Calculated properties

## C₇H₁₃Cl₂N (space group P2₁2₁2₁), under 2 GPa
HSE06+D3(BJ) results
remark: without LO-TO splitting
highest zone-center phonon frequency: 3187 cm⁻¹

## ordered Ba₃Mo₀.₅W₁.₅O₉ (space group R3)
r2SCAN meta-GGA results
formation energy: -2.9 eV per atom